DFT results

Calculations on the neutral point defect V_Rh in cubic ScRhNi4 (space group F-43m) (24-atom simulation cell) with PBEsol+DMFT yield a largest persistent d-electron local moment in the paramagnet of 0.209 Bohr magnetons and a max. instantaneous d moment of 1.201 Bohr magnetons.
With PBEsol+DMFT, we obtain for hexagonal AgCuFe2O4 (space group P-6m2) a largest persistent d-electron local moment in the paramagnet of 4.734 Bohr magnetons and a max. instantaneous d moment of 4.759 Bohr magnetons.
With PBEsol+DMFT, we obtain for the point defect Fe_Pd in tetragonal BaLa2PdO5 (space group P4/mbm) (1-in-4 replacement) a largest persistent d-electron local moment in the paramagnet of 3.800 Bohr magnetons and a max. instantaneous d moment of 3.849 Bohr magnetons.
With PBEsol+DMFT, we obtain for the neutral point defect V_Sc (6-fold site) in cubic Sc5CuS8 (space group F-43m) (28-atom simulation cell) a largest persistent d-electron local moment in the paramagnet of 0.008 Bohr magnetons and a max. instantaneous d moment of 0.252 Bohr magnetons.
Calculations on monoclinic CaNd2Ni4Ga2 (space group C2/m) with PBEsol+DMFT yield a largest persistent d-electron local moment in the paramagnet of 0.055 Bohr magnetons, a max. instantaneous d moment of 1.001 Bohr magnetons and an effective mass enhancement of 1.174.
Calculations on tetragonal NdNiSb2 (space group P4/nmm) with PBEsol+DMFT yield a largest persistent d-electron local moment in the paramagnet of 0.085 Bohr magnetons, a max. instantaneous d moment of 0.958 Bohr magnetons and an effective mass enhancement of 1.208.
With PBEsol+DMFT, we obtain for D03 Mn3Si a largest persistent d-electron local moment in the paramagnet of 2.247 Bohr magnetons and a max. instantaneous d moment of 2.713 Bohr magnetons.
With PBEsol+DMFT, we obtain for Cu substituting for Mn (8-fold site) in La3Mn2Sb3O14 (space group R-3m) (1 in 4) a largest persistent d-electron local moment in the paramagnet of 4.851 Bohr magnetons and a max. instantaneous d moment of 4.867 Bohr magnetons.
With PBEsol+DMFT, we obtain for Cs3FeBr5 (space group I4/mcm) a largest persistent d-electron local moment in the paramagnet of 3.863 Bohr magnetons and a max. instantaneous d moment of 3.882 Bohr magnetons.
Calculations on cubic RuPdGa2 (space group Fm-3m) with PBEsol+DMFT yield a largest persistent d-electron local moment in the paramagnet of 0.108 Bohr magnetons and a max. instantaneous d moment of 1.439 Bohr magnetons.
Calculations on the point defect Mn_Cr (next to 5 Cr and 7 Rh) in monoclinic Cr3Rh4 (space group C2/m) (16.7% Mn-doped) with PBEsol+DMFT yield a largest persistent d-electron local moment in the paramagnet of 2.032 Bohr magnetons and a max. instantaneous d moment of 2.805 Bohr magnetons.
Calculations on hexagonal TiCrAlC (space group P-6m2) with PBEsol+DMFT yield a largest persistent d-electron local moment in the paramagnet of 0.434 Bohr magnetons and a max. instantaneous d moment of 1.987 Bohr magnetons.
With PBEsol+DMFT, we obtain for the point defect Fe_Rh in cubic MgZrRuRh (space group F-43m) (1-in-8 replacement) a largest persistent d-electron local moment in the paramagnet of 1.585 Bohr magnetons and a max. instantaneous d moment of 2.169 Bohr magnetons.
Calculations on orthorhombic FeAg6Cu2 (space group Fmmm) with PBEsol+DMFT yield a largest persistent d-electron local moment in the paramagnet of 2.709 Bohr magnetons and a max. instantaneous d moment of 2.805 Bohr magnetons.
Calculations on tetragonal Re4CrSi3 (space group I4/mcm) with PBEsol+DMFT yield a largest persistent d-electron local moment in the paramagnet of 0.481 Bohr magnetons, a max. instantaneous d moment of 2.034 Bohr magnetons and an effective mass enhancement of 1.119.
With PBEsol+DMFT, we obtain for tetragonal Ti3Co2 (space group P4/mmm) a largest persistent d-electron local moment in the paramagnet of 0.501 Bohr magnetons, a max. instantaneous d moment of 1.673 Bohr magnetons and an effective mass enhancement of 1.582.
Calculations on H substituting for O in BaMnCO3F2 (space group P63/m) (1 in 18) with PBEsol+DMFT yield a largest persistent d-electron local moment in the paramagnet of 4.893 Bohr magnetons and a max. instantaneous d moment of 4.903 Bohr magnetons.
Calculations on the (1 0 0) surface plane of tetragonal Mn2GaGe (space group I4mm) (5.4 Å thin film) with PBEsol+DMFT yield a largest persistent d-electron local moment in the paramagnet of 3.051 Bohr magnetons and a max. instantaneous d moment of 3.335 Bohr magnetons.
With PBEsol+DMFT, we obtain for tetragonal TiCrIr6 (space group P4/mmm) a largest persistent d-electron local moment in the paramagnet of 0.770 Bohr magnetons and a max. instantaneous d moment of 2.192 Bohr magnetons.
With PBEsol+DMFT, we obtain for the (0 1 0) surface plane of monoclinic VMoO5 (space group Cm) (3.7 Å thin film) a largest persistent d-electron local moment in the paramagnet of 0.974 Bohr magnetons and a max. instantaneous d moment of 1.630 Bohr magnetons.
With PBEsol+DMFT, we obtain for Co3NiSiGe (space group Pmn21) a largest persistent d-electron local moment in the paramagnet of 0.377 Bohr magnetons and a max. instantaneous d moment of 1.432 Bohr magnetons.
With PBEsol+DMFT, we obtain for the point defect Co_Mn (site 4 of 4) in trigonal HfTa3Mn8 (space group P3m1) (12.5% Co-doped) a largest persistent d-electron local moment in the paramagnet of 1.109 Bohr magnetons and a max. instantaneous d moment of 2.316 Bohr magnetons.
Calculations on rhombohedral InGaCrAlO6 (space group R3) with PBEsol+DMFT yield a largest persistent d-electron local moment in the paramagnet of 2.930 Bohr magnetons and a max. instantaneous d moment of 3.062 Bohr magnetons.
Calculations on the (0001) surface plane of hexagonal Fe3Pt (space group P6_3/mmc) (14.9 Å thin film) with PBEsol+DMFT yield a largest persistent d-electron local moment in the paramagnet of 2.536 Bohr magnetons and a max. instantaneous d moment of 2.785 Bohr magnetons.